First-principles data

Task: estimate the PET-OMat-S (machine-learned potential) result for NbTaS8 in P422 (remark: without LO-TO splitting).
Answer: highest optical phonon frequency at Γ 386 cm^-1

Q: What does PBEsol give for MoRh5 in Cmmm (remark: without LO-TO splitting)?
A: The highest optical phonon frequency at Γ is 256 cm^-1.

Task: estimate the SevenNet-0 (machine-learned potential) result for Cr3Au in Cmmm (remark: not the ground state; without LO-TO splitting).
Answer: highest optical phonon frequency at Γ 280 cm^-1

Q: What does PET-MAD-S 1.6 (machine-learned potential) give for Nb6CuP2 in P-62m (remark: without LO-TO splitting)?
A: The highest optical phonon frequency at Γ is 360 cm^-1.

Task: estimate the PET-OMat-S (machine-learned potential) result for CoTlF6 in R-3 (remark: without LO-TO splitting).
Answer: highest optical phonon frequency at Γ 487 cm^-1

Task: estimate the SOGGA result for CdPbSe2 in I-42d (remark: without LO-TO splitting).
Answer: highest optical phonon frequency at Γ 175 cm^-1

Q: What does MACE-MPA-0 (machine-learned potential) give for Pb2Cu2ZnO2S2 in I4/mmm (remark: without LO-TO splitting)?
A: The highest optical phonon frequency at Γ is 487 cm^-1.

Task: estimate the MACE-MPA-0 (machine-learned potential) result for GaAu2NiSc4 in R-3m (remark: without LO-TO splitting).
Answer: highest optical phonon frequency at Γ 198 cm^-1

Task: estimate the MACE-MPA-0 (machine-learned potential) result for TaZrSc6 in Pmm2 (remark: without LO-TO splitting).
Answer: highest optical phonon frequency at Γ 198 cm^-1

Q: What does BEEF-vdW give for RhSi4O10 in P4/ncc (remark: without LO-TO splitting)?
A: The highest optical phonon frequency at Γ is 1226 cm^-1.

Task: estimate the PBEsol result for Pt2Tl3 in P-3m1 (remark: without LO-TO splitting).
Answer: highest optical phonon frequency at Γ 146 cm^-1

Q: What does MACE-MPA-0 (machine-learned potential) give for CuCo4Ta3 in Pmmm (remark: without LO-TO splitting)?
A: The highest optical phonon frequency at Γ is 236 cm^-1.